First-principles data

Within hybrid DFT (HSE06), a Sr-on-La substitution (SrLa) in hexagonal La₂O₃ in P3̄m1 (net magnetization 1 μB (q = 0), 0 μB (q = -1)) (remark: the same atoms are lower as another defect; the host itself traps this carrier about as well) is found to have a transition level above valence band (0/-1) of 0.48 eV and a transition level below conduction band (0/-1) of 4.76 eV.

Within PBEsol on r²SCAN geometries, vacancy-mediated Y diffusion in hexagonal Zr in P6₃/mmc (substitutional on the Zr site, paired with V_Zr) (remark: not checked against measurements) is found to have a migration barrier (within the (001) plane) of 0.60 eV, a upper bound on the migration barrier (in all three dimensions) of 0.65 eV, a top of the highest hop in which the guest moves (above the lowest guest-vacancy pair) of 0.30 eV and a solute-vacancy binding energy (positive if they attract) of 0.16 eV.

An In atom (neighbours O at 2.03, 2.07, 2.20 and 2.21 Å; H at 1.86 Å; nearest metal Ga at 3.10 Å; 1.86 Å from the defect) at interstitial H (charge -1; as H on metal; nearest metals In at 1.9 Å, In at 2.2 Å, In at 2.7 Å, In at 2.8 Å and Ga at 2.9 Å) in amorphous In-Ga-Zn oxide (In:Ga:Zn = 3:2:1) was studied in HSE06 ΔSCF on r²SCAN geometries (remark: not checked against measurements; a learned potential made the glass; usually not the lowest form at this charge; without the cell's charged background, about 0.2 eV higher per unit of positive charge), where its core-level In 3d binding-energy shift (relative to its element's mean in the defect-free film) equals -0.13 eV.

A surface O atom (bonded to H and Zn, and to Al of the adsorbate; donating an H bond to O; level with the adsorbate-free surface's top heavy atom) beside the adsorbed product of the step O-H* + AlMe2(OiPr) → O-AlMe(OiPr)* + CH4 on hydroxylated wurtzite ZnO(101̄0) with 3.0 terminal OH, 3.0 bridging OH and 3.0 H₂O per nm² (θ = 0.75 nm⁻²) was studied in r²SCAN on r²SCAN+rVV10 geometries (remark: the product may have lower forms), where its Bader charge of O (ground state) equals -1.44 e and its Bader charge of O (with the core hole, counting its charge) equals -0.88 e.

Within PBEsol ΔSCF on r²SCAN+rVV10 geometries, a Zr atom (in C8H25N4Zr; bonded to 4 N, and to O of the surface) of reacted Zr(NMe2)4 (turned into C8H25N4Zr (with H from the slab, on O)) on Si₀.₅Ge₀.₅(100) surface with OH bound to the Si atom and H to the Ge atom of each dimer, on alternating sides of the row (θ = 0.82 nm⁻²) (remark: not checked against measurements; one random arrangement of the alloy; other products may be lower; less sure, as electrons probably drifted into a level that the hole pulls down; less sure for a transition metal in a compound) is found to have a core-level Zr 3d5/2 binding-energy shift (relative to Zr bonded to 4 N in gaseous Zr(NMe2)4) of -0.35 eV.

Within LAK ΔSCF on r²SCAN geometries, the nearest metal to an H on metal at an O vacancy holding one H (charge -1; with two electrons trapped on metals) in amorphous In-Ga-Zn-O (In:Ga:Zn = 1:1:2) (remark: not checked against measurements; a learned potential made the glass; without the cell's charged background, about 0.2 eV higher per unit of positive charge; some sites may ionize in a larger cell; some sites include a lasting rearrangement of the glass; most sites are probably less stable than at charge +1) is found to have a core-level Zn 2p binding-energy shift (relative to its element's mean in the defect-free film, mean over 18 sites where that is Zn) of 0.09 eV, a core-level Zn 2p binding-energy shift (relative to its element's mean in the defect-free film, lowest of 18 sites where that is Zn) of -0.61 eV and a core-level Zn 2p binding-energy shift (relative to its element's mean in the defect-free film, highest of 18 sites where that is Zn) of 0.61 eV.

Within hybrid DFT (HSE06), a pair made of an interstitial H atom and an Al-on-Ge substitution (Hᵢ–Al_Ge) in alpha-quartz GeO₂ in P3₁21 (charge +1, spin 1/2, about C1 symmetry, nucleus: O with 1 Al at 1.70 Å and 1 Ge at 1.73 Å, 2.7 Å from the atom with the most spin) (remark: HSE06, which gave the structure, may spread the hole too far) is found to have a principal ¹⁷O hyperfine value (smallest in size) of 4.91 MHz, a principal ¹⁷O hyperfine value (middle in size) of 4.98 MHz, a principal ¹⁷O hyperfine value (largest in size) of -56.5 MHz and a core-polarization part of the isotropic ¹⁷O hyperfine coupling of 17.2 MHz.

Within HSE06-D3(BJ)//r²SCAN+rVV10, the reaction GeH4(g) → GeH3* + H* (dissociative adsorption; GeH3 goes to the Ga atom and H to the P atom) at two bonded surface atoms (bare Ga and bare P) on bare GaP (110) surface (calculated in a cell of 1.25 square nanometers) (remark: not checked against measurements) is found to have an adsorption energy before reaction (negative if bound) of -0.50 eV, a reaction energy (from the separated reactants to the product) of -0.33 eV and a reaction energy (from the separated reactants to the product, at the best site found) of -1.09 eV.

Within HSE06-D3(BJ)//r²SCAN+rVV10, the etch step (*Ge)GeHCl2 → *GeH + GeCl2(g) (GeCl2 leaving) on Ge(111), with one H on each top Ge atom (1.25 nm² cell) (remark: r2SCAN+rVV10 missed its lab check on barriers) is found to have an activation barrier of 1.73 eV.

an individual Nb adatom at the Pd(111) B-step with triangular microfacets was studied in transition-state theory on RPBE with PBEsol's prefactor (remark: the same calculation in r2SCAN+rVV10 missed its lab check on barriers; the adatom is metastable, as it's lower once it enters or rearranges the surface; the slab's magnetism may be an artefact; only a scale, as the barrier is under 3 kT), where its rate per path of hopping on the terrace (25 °C) equals 1.9e+12 s⁻¹, its rate per path of hopping on the terrace (100 °C) equals 2.2e+12 s⁻¹, its rate per path of hopping on the terrace (250 °C) equals 2.6e+12 s⁻¹ and its rate per path of hopping on the terrace (400 °C) equals 2.8e+12 s⁻¹.

A pair made of an interstitial F atom and a F-on-O substitution (Fᵢ–F_O) in baddeleyite (ZrO₂) (charge -1, spin 1/2, on the O site with 3 Zr at a mean 2.09 Å, about C1 symmetry, nucleus: Zr with 7 O at 2.05 to 2.21 Å, 4.08 Å from the atom with the most spin) was studied in hybrid DFT (HSE06), where its net spin on the atom (in its Voronoi cell) equals 0.009 electrons, its net s spin on the atom (in its PAW sphere) equals 0.002 electrons and its net d spin on the atom (in its PAW sphere) equals 0.007 electrons.

An ordered monolayer of the carboxylic acid C12H25NO2 (R-COOH → RCOO* + H*, R = 11-aminoundecyl, H* on a surface anion) on bare rutile SnO2(110) (4.66 molecules per nm², 2 per cell) was studied in rev-vdW-DF2 (remark: this kind of calculation missed its lab check; sensitive to the slab's thickness; such changes were mostly too negative; not every molecule is bonded to the surface; protons moved, so the layer isn't quite the equation's product), where its change in work function on coating (the step in the vacuum level, with no band bending) equals -3.23 eV.

Within LAK on r²SCAN geometries, a Zn atom (bonded to 4 O at 1.90 to 2.09 Å) in gallium zinc oxide (amorphous, 1 Ga per 2 Zn) (quenched structure 7, no defects) (remark: such values missed their lab check; a learned potential made the glass) is found to have a quadrupole coupling C_Q of ⁶⁷Zn of 37.2 MHz.

a layer of atomic N on stepped Ir(211) (9.6 N atoms per nm²) was studied in RPBE on rescaled rev-vdW-DF2 geometries (remark: the same calculation in rev-vdW-DF2 missed its lab check on pure metals; metastable, as a structure with two adatoms bonded lies lower), where its mean adsorption energy per N atom (N taken from gaseous NH3 minus 3/2 H2, negative if exothermic) equals 1.37 eV.

Within rev-vdW-DF2, AlH2(dmap) adsorbed on Al/Cu-terminated θ-CuAl2(101) (dmap: 1-dimethylamino-2-propoxide) (remark: this method missed its lab check; a bond is so stretched that an adsorbate may be little more than its pieces) is found to have an adsorption energy (negative if bound) of -1.74 eV and a formation energy (against Al(s), CH4(g), H2O(g), NH3(g) and H2(g)) of 1.99 eV.

Within DD-RSH-CAM, an interstitial Mo atom (Moᵢ) in cubic MgZn₇Se₈ in F4̄3m (atomically ordered alloy) (remark: a lower state may be missing; this method missed its lab check on levels) is found to have an emission width at 300 K (hole capture at charge +1) of 0.30 eV.